Relaxed structures from a DFT study of the reaction Zn(CH3)2(g) → ZnCH3* + CH3* (dissociative adsorption; ZnCH3 goes to the As atom and CH3 to the Ga atom) at two bonded surface atoms (bare Ga and bare As) on clean GaAs(111)A-2×2

They can include metastable forms and reference structures, such as a clean host or a free molecule. Learned potentials proposed many of the starting structures, and made any amorphous part.

A slab (As48C2Ga45H15Zn), relaxed in r2SCAN+rVV10 with the first 33 atoms held:
111
Lattice="13.834 0 0 6.917 11.9806 0 0 0 27.5" pbc="T T F"
H 6.917 0 6
H 3.458 1.997 6
H 10.375 1.997 6
H 13.834 3.994 6
H 3.459 5.99 6
H 10.376 5.99 6
H 6.917 7.987 6
H 10.376 9.984 6
H 17.293 9.984 6
As 0 0 7.53
As 6.917 0 7.53
As 3.458 1.997 7.53
As 10.375 1.997 7.53
As 6.917 3.994 7.53
As 13.834 3.994 7.53
As 3.459 5.99 7.53
As 10.376 5.99 7.53
As 6.917 7.987 7.53
As 13.834 7.987 7.53
As 10.376 9.984 7.53
As 17.293 9.984 7.53
Ga 2.306 0 8.345
Ga 9.223 0 8.345
Ga 5.764 1.997 8.345
Ga 12.681 1.997 8.345
Ga 2.306 3.994 8.345
Ga 9.223 3.994 8.345
Ga 5.764 5.99 8.345
Ga 12.681 5.99 8.345
Ga 9.223 7.987 8.345
Ga 16.14 7.987 8.345
Ga 5.764 9.984 8.345
Ga 12.681 9.984 8.345
As 2.357 0.001 10.793
As 9.222 0.002 10.766
As 5.734 1.952 10.793
As 12.654 2.045 10.795
As 9.278 3.996 10.794
As 16.139 3.996 10.767
As 12.653 5.944 10.795
As 5.737 6.039 10.795
As 9.223 7.988 10.767
As 16.195 7.988 10.793
As 19.57 9.938 10.794
As 12.655 10.03 10.794
Ga 11.547 0.001 11.563
Ga 1.143 1.982 11.565
Ga 8.058 2.017 11.558
Ga 4.63 3.995 11.565
Ga 8.061 5.974 11.564
Ga 14.977 6.009 11.564
Ga 11.548 7.987 11.565
Ga 8.06 10.001 11.563
Ga 14.979 9.967 11.563
Ga 4.609 0 11.716
Ga 11.529 3.993 11.725
Ga 4.611 7.988 11.723
As 11.515 0 14.017
As 8.069 1.985 14.008
As 14.994 2.014 14.018
As 4.596 3.996 14.019
As 8.078 6.005 14.018
As 14.993 5.978 14.017
As 11.514 7.987 14.019
As 8.077 9.972 14.015
As 14.995 9.998 14.015
As 4.604 0 14.131
As 11.527 3.992 14.144
As 18.444 7.99 14.141
Ga 0.003 0.002 14.796
Ga 6.917 3.995 14.797
Ga 13.836 7.988 14.798
Ga 6.932 0 14.91
Ga 3.446 2.019 14.925
Ga 10.352 1.971 14.912
Ga 13.859 3.996 14.932
Ga 10.364 6.012 14.928
Ga 17.279 5.971 14.927
Ga 6.941 7.989 14.925
Ga 10.362 9.963 14.924
Ga 17.28 10.009 14.929
As 0.008 0.001 17.288
As 6.919 3.997 17.298
As 13.838 7.994 17.298
Ga 2.49 0.002 17.444
As 7.217 0.005 17.386
Ga 5.682 1.842 17.438
As 10.238 1.758 17.4
As 3.32 2.251 17.412
Ga 9.4 4.003 17.446
As 14.141 4.003 17.411
As 3.316 5.744 17.415
Ga 12.603 5.838 17.446
Ga 5.68 6.149 17.441
As 10.239 6.247 17.417
As 7.217 7.989 17.411
Ga 16.321 7.992 17.448
As 10.237 9.736 17.412
Ga 5.686 9.831 17.445
Ga 12.6 10.145 17.434
As 17.156 10.241 17.421
Ga 12.609 2.157 17.481
H 12.886 1.305 19.986
H 12.172 2.924 20.158
H 15.441 11.453 20.204
H 7.865 1.083 20.469
Zn 10.388 1.139 20.498
C 12.162 1.903 20.552
C 8.647 0.388 20.786
H 12.544 1.957 21.576
H 8.483 0.152 21.84

A slab (As48C2Ga45H15Zn), relaxed in r2SCAN+rVV10 with the first 33 atoms held:
111
Lattice="13.834 0 0 6.917 11.9806 0 0 0 27.5" pbc="T T F"
H 6.917 0 6
H 3.458 1.997 6
H 10.375 1.997 6
H 13.834 3.994 6
H 3.459 5.99 6
H 10.376 5.99 6
H 6.917 7.987 6
H 10.376 9.984 6
H 17.293 9.984 6
As 0 0 7.53
As 6.917 0 7.53
As 3.458 1.997 7.53
As 10.375 1.997 7.53
As 6.917 3.994 7.53
As 13.834 3.994 7.53
As 3.459 5.99 7.53
As 10.376 5.99 7.53
As 6.917 7.987 7.53
As 13.834 7.987 7.53
As 10.376 9.984 7.53
As 17.293 9.984 7.53
Ga 2.306 0 8.345
Ga 9.223 0 8.345
Ga 5.764 1.997 8.345
Ga 12.681 1.997 8.345
Ga 2.306 3.994 8.345
Ga 9.223 3.994 8.345
Ga 5.764 5.99 8.345
Ga 12.681 5.99 8.345
Ga 9.223 7.987 8.345
Ga 16.14 7.987 8.345
Ga 5.764 9.984 8.345
Ga 12.681 9.984 8.345
As 2.357 0.001 10.793
As 9.222 0.001 10.766
As 5.734 1.951 10.793
As 12.654 2.044 10.795
As 9.278 3.995 10.794
As 16.139 3.995 10.767
As 12.653 5.943 10.796
As 5.738 6.038 10.795
As 9.223 7.988 10.767
As 16.194 7.987 10.794
As 5.736 9.937 10.794
As 12.655 10.03 10.794
Ga 11.547 0 11.563
Ga 1.143 1.982 11.565
Ga 8.058 2.016 11.558
Ga 4.63 3.994 11.565
Ga 8.061 5.974 11.564
Ga 14.977 6.008 11.565
Ga 11.548 7.986 11.566
Ga 8.06 10 11.563
Ga 14.979 9.966 11.563
Ga 4.609 -0.001 11.717
Ga 11.528 3.992 11.726
Ga 4.611 7.987 11.722
As 11.515 0 14.016
As 8.07 1.984 14.008
As 14.994 2.013 14.018
As 4.595 3.995 14.018
As 8.079 6.004 14.018
As 14.992 5.977 14.018
As 11.515 7.987 14.019
As 8.077 9.971 14.015
As 14.995 9.998 14.015
As 4.605 0 14.132
As 11.527 3.991 14.145
As 18.444 7.988 14.14
Ga 0.003 0.001 14.795
Ga 6.917 3.995 14.795
Ga 13.836 7.988 14.799
Ga 6.933 0 14.911
Ga 3.446 2.018 14.925
Ga 10.352 1.97 14.914
Ga 13.859 3.995 14.934
Ga 10.365 6.01 14.928
Ga 17.278 5.97 14.926
Ga 6.942 7.988 14.923
Ga 10.363 9.962 14.925
Ga 17.282 10.007 14.925
As 0.008 0.001 17.287
As 6.918 3.997 17.296
As 13.838 7.994 17.299
Ga 2.49 0 17.443
As 7.22 0.006 17.388
Ga 5.682 1.841 17.436
As 10.232 1.754 17.402
As 3.32 2.249 17.413
Ga 9.398 4.001 17.444
As 14.139 4 17.415
As 3.315 5.744 17.414
Ga 12.603 5.837 17.447
Ga 5.678 6.149 17.439
As 10.239 6.244 17.417
As 7.217 7.988 17.41
Ga 16.321 7.992 17.447
As 10.238 9.734 17.413
Ga 5.688 9.831 17.442
Ga 12.602 10.145 17.439
As 17.159 10.24 17.415
Ga 12.604 2.154 17.482
H 12.846 1.305 19.969
H 15.535 11.178 20.148
H 12.025 2.873 20.164
H 7.864 0.739 20.549
Zn 10.382 0.964 20.508
C 12.097 1.853 20.555
C 8.702 0.079 20.788
H 12.498 1.927 21.57
H 15.513 11.742 21.828
